We ran r²SCAN on a (11-20)-oriented surface of CCrNW (P3m1) (d<sub>slab</sub> = 8.4 Å) and found that its average DOS within approximately ±0.2 eV of the Fermi level is 0.363 states/eV per atom.

When a (100)-oriented surface of AgPrSb<sub>2</sub> (P4/nmm) (d<sub>slab</sub> = 6.5 Å) is calculated with GGA-PBEsol, the E<sub>surf</sub> is 1.07 J m-2.

We ran GGA-PBEsol on a slab cut parallel to the (010) plane of Cu<sub>5</sub>Pd<sub>6</sub>Ta (thickness ≈ 12 Å, indexed as {110} in the underlying tetragonal cell, Ag substituted for the outermost Cu) and found that its work function is 4.66 eV.

We ran HSE on Pd<sub>Si</sub> (site 1 of 2) in keatite (silicon(IV) oxide) (1 out of 12) and found that its energy of substitution is 11.22 eV.

We ran PET-OMat-S (machine-learned potential) on Nb<sub>Ta</sub> in Ni<sub>3</sub>Ta (Pm-3n) (1 out of 8) and found that its energy of substitution is 0.25 eV.

We ran OFR2 on Al<sub>12</sub>Mo<sub>3</sub>Ti (Cm) (remark: doubtful: the average over energy may be far from the value at the Fermi level itself, and can even change the other way) and found that its average DOS within approximately ±0.4 eV of the Fermi level is 0.382 states/eV per atom.

When 2H-barium nickel trioxide is calculated with rev-vdW-DF2, the computed largest energy gap near the Fermi level is 1.142 eV and the computed E<sub>LUMO</sub> − E<sub>HOMO</sub> is 1.142 eV.

We ran DD-r2SCANH on Cd<sub>Al</sub> (site 6 of 8) in Al<sub>8</sub>AsSb<sub>7</sub> (P3m1) (1 out of 32) and found that its computed E<sub>LUMO</sub> − E<sub>HOMO</sub> is 0.000 eV.

We ran HSE on Cu<sub>i</sub><sup>×</sup> in InN<sub>8</sub>Sc<sub>3</sub>Y<sub>4</sub> (R3m) (supercell size: 48 atoms) and found that its computed largest energy gap near the Fermi level is 1.231 eV and its computed E<sub>LUMO</sub> − E<sub>HOMO</sub> is 0.000 eV.

We ran GGA-PBEsol on the (100) surface of Sr3V2O8 (C2) (13.1 Å film) and found that its EA is 2.58 eV.

We ran WC on a (101)-oriented surface of NiTi<sub>4</sub>Zn (P4/mmm) (d<sub>slab</sub> = 11.4 Å) and found that its work function is 2.66 eV.

When Va<sub>Ba</sub><sup>×</sup> (12-fold site) in Ba<sub>2</sub>O<sub>5</sub>V<sub>2</sub> (P4/mmm) (supercell size: 36 atoms) is calculated with r²SCAN, the average outward displacement of the defect's nearest neighbors is 0.053 Å and the maximum atomic displacement in the host lattice is 0.141 Å.

When the (110) surface of Hf5NbFe4 (P4/mmm) (8.8 Å film) is calculated with PET-OMat-S (machine-learned potential), the E<sub>surf</sub> is 1.94 J m-2.

We ran PET-OMat-S (machine-learned potential) on Ac<sub>2</sub>BrGe<sub>2</sub>IMg<sub>2</sub> (P2/m) (remark: doubtful: it includes the strain energy of another functional's geometry) and found that its ΔH<sub>mix</sub> relative to MgAcGeBr (R-3m) and MgAcGeI (R-3m) is -0.544 meV/atom.

When Rb2GeBr2I2 (I4/mmm) is calculated with r²SCAN, the volume per atom is 39.6 Å³ per atom.

We ran r2SCAN+rVV10+SOC on P substituting for C in W2C (Pbcn) (25% P) and found that its average DOS within approximately ±0.4 eV of the Fermi level is 0.483 states/eV per atom.

Measurements on WO3 (P21/c) find a band gap of 2.8 eV (approximate). We ran GGA-PBEsol on tungstia (P6<sub>3</sub>22) and found that its computed energy band gap is 1.24 eV.

When P<sub>B</sub> in tungsten hemiboride (I4/mcm) (1 out of 8) is calculated with vdW-DF3-opt2 (remark: doubtful: it includes the strain energy of another functional's geometry), the energy of substitution is 0.85 eV.

We ran BLYP on Co<sub>2</sub>Fe<sub>2</sub>NbZr (Imm2) (remark: doubtful: it includes the strain energy of another functional's geometry) and found that its ΔH<sub>mix</sub> relative to ZrNbCo<sub>4</sub> (F-43m) and ZrNbFe<sub>4</sub> (F-43m) is 0.146 meV/atom.

When Al<sub>3</sub>Co<sub>8</sub>Si<sub>5</sub> (P1) is calculated with r²SCAN, the average DOS within approximately ±0.4 eV of the Fermi level is 0.373 states/eV per atom, the spin polarization P close to the Fermi level is -28.95 %, the maximum local spin moment is 0.748 μB and the ΔH<sub>mix</sub> relative to CoSi (P213) and CoAl (P213) is -63.75 meV/atom.

When Va<sub>Au</sub><sup>×</sup> in AuS<sub>4</sub>V<sub>2</sub> (Imm2) (supercell size: 35 atoms) is calculated with r²SCAN, the average outward displacement of the defect's nearest neighbors is -0.060 Å and the maximum atomic displacement in the host lattice is 0.096 Å.

When a (110)-oriented surface of CoRh (P4mm) (d<sub>slab</sub> = 7.4 Å) is calculated with HSE, the net magnetic moment μ is 1.68 μB per atom.

We ran GGA-PBEsol on BaGeRhSr (R3m) and found that its average DOS within approximately ±0.4 eV of the Fermi level is 0.920 states/eV per atom.

When Ca<sub>8</sub>Cu<sub>3</sub>Ni (Pm) is calculated with GGA-PBEsol, the volume per atom is 28.8 Å³ per atom.

When Rh<sub>Pt</sub><sup>×</sup> in Mg<sub>5</sub>PtRh<sub>2</sub> (Pbam) (supercell size: 32 atoms, reference: pure elements) is calculated with r²SCAN, the energy of formation is 0.79 eV.

When Sn<sub>Cu</sub> in B11 CuTi (1 out of 16) is calculated with r²SCAN, the average DOS within approximately ±0.4 eV of the Fermi level is 0.513 states/eV per atom.

We ran r²SCAN on Li<sub>Au</sub> in AuCaGa<sub>6</sub> (P4/mmm) (1 out of 4) and found that its average DOS within approximately ±0.4 eV of the Fermi level is 0.265 states/eV per atom.

When a (110)-oriented surface of radium telluride (Fm-3m) (d<sub>slab</sub> = 12.6 Å) is calculated with PET-MAD-S 1.6 (machine-learned potential), the E<sub>surf</sub> is 0.51 J m-2.

When AgCu5 (Cmmm) is calculated with r²SCAN, the average DOS within approximately ±0.4 eV of the Fermi level is 0.281 states/eV per atom.

When W<sub>Sc</sub> (8-fold site) in C<sub>4</sub>NiSc<sub>3</sub> (Immm) (1 out of 12) is calculated with rev-vdW-DF2, the average DOS within approximately ±0.4 eV of the Fermi level is 0.366 states/eV per atom.

When V<sub>S</sub><sup>×</sup> (site 5 of 8) in a sheet of HfNbS<sub>8</sub>Sn<sub>2</sub> (supercell size: 36 atoms) is calculated with HSE12s (remark: doubtful), the work function is 5.47 eV.

We ran r2SCAN+SOC on Cu<sub>Zn</sub> (next to 4 Ta and 8 Zn) in TaZn<sub>3</sub> (P4/mmm) (1 out of 24) and found that its average DOS within approximately ±0.4 eV of the Fermi level is 0.235 states/eV per atom.